Computed values

crystal & space group & method & remark & ΔE$_f$ [eV per atom] \\
\hline
orthorhombic HfTi$_2$V$_6$Mn$_3$ & Immm, orthorhombic & WC & doubtful: it includes the strain energy of another functional's geometry & -0.12 \\
orthorhombic V$_4$ReMo$_3$ & Fmmm, orthorhombic & SevenNet-0 (machine-learned potential) & doubtful: it relaxed to a cell whose proportions differ from the given one's by over 8% & -0.10 \\
α′-Ag3In & Pm-3m & WC & - & -0.04 \\
rhombohedral SbInSe$_3$ & R3c, rhombohedral & r2SCAN & - & -0.42 \\
Sc2MnNiAu8 & I4/mmm & PBEsol & - & -0.38 \\
monoclinic AgAlSSe & Pm, monoclinic & rVV10 & - & -0.58 \\
orthorhombic MgCd$_2$Hg$_2$Te$_5$ & Imm2, orthorhombic & r2SCAN & - & -0.51 \\
tetragonal AgPd$_5$Al$_4$ & P4/mmm, tetragonal & PBEsol & - & -0.78 \\
trigonal TaWS$_2$Te$_2$ & P3m1, trigonal & rVV10 & - & -0.50 \\
GaAlPSb & Pmm2 & BLYP & - & -0.43 \\
orthorhombic PtCuSbS$_2$ & Cmc2$_1$, orthorhombic & r2SCAN & doubtful: it includes the strain energy of another functional's geometry & -0.47 \\
trigonal KNaTeCl$_6$ & P312, trigonal & r2SCAN & - & -1.38 \\
Zr2AgAl & Pmm2 & LDA & - & -0.28 \\
orthorhombic TiCu$_2$Ir & Pmm2, orthorhombic & TM & doubtful: it includes the strain energy of another functional's geometry & -0.28 \\
cubic BeAlB & F-43m, cubic & HSE06 & - & -0.09 \\
NaCuAsO4 & I-4 & PBEsol & - & -1.21 \\
cubic LiHfIrSi & F-43m, cubic & RPA@r²SCAN & - & -0.79 \\
tetragonal Hf$_4$ZnP & I422, tetragonal & SevenNet-0 (machine-learned potential) & - & -0.57 \\
rhombohedral Al$_5$PSb$_4$ & R3m, rhombohedral & optB86b-vdW & doubtful: it includes the strain energy of another functional's geometry & -0.21 \\
monoclinic HfPtS$_2$Se$_2$ & C2/m, monoclinic & optB88-vdW & - & -1.01 \\
rhombohedral ZnIn$_2$GeO$_6$ & R3, rhombohedral & LDA & doubtful: it includes the strain energy of another functional's geometry & -1.87 \\
orthorhombic AuNCO & Cmcm, orthorhombic & HSE06+D3(BJ) & - & 0.52 \\
monoclinic Cs$_2$BaCaZnSe$_4$ & Cm, monoclinic & PBEsol & - & -1.40 \\
Ti3Cr2 & R-3m & SevenNet-0 (machine-learned potential) & doubtful: it relaxed to a cell whose proportions differ from the given one's by over 8% & -0.06 \\
monoclinic HfZr$_2$GeO$_8$ & C2/m, monoclinic & LDA & doubtful: it includes the strain energy of another functional's geometry & -3.30 \\
rhombohedral Al$_5$P$_3$Sb$_2$ & R3m, rhombohedral & HSE06 & - & -0.47 \\
orthorhombic Ni$_3$Au$_3$Pd$_2$ & C222, orthorhombic & LDA & doubtful: it includes the strain energy of another functional's geometry & 0.10 \\
Mo2RuCu & Fm-3m & HSE06 & - & 0.53 \\
rhombohedral ScInS$_2$ & R3m, rhombohedral & PBEsol & - & -1.35 \\
hexagonal Zr$_4$AuSnC$_2$ & P-6m2, hexagonal & MACE-MPA-0 (machine-learned potential) & - & -0.77 \\
hexagonal SnBeSeTe & P6$_3$mc, hexagonal & BEEF-vdW & - & -0.30 \\
orthorhombic Ba$_2$Zn$_3$S$_5$ & Cmmm, orthorhombic & r2SCAN & - & -1.26 \\